fluorinated anatase TiO₂(101), with 5.2 terminal F and 5.2 bridging F per nm², surface Ti atom (bonded to 2 F and 4 O, and to O of the adsorbate; 1.5 Å below the adsorbate-free surface's top heavy atom) beside intact adsorbed HCOOH, coverage = 0.86/nm2 by HSE06 ΔSCF on r2SCAN+rVV10 geometries (remark: its lab check passed, but had no case like this; less sure for a transition metal in a compound) => core-level Ti 2p3/2 binding-energy shift (relative to the substrate's own line) 0.75 eV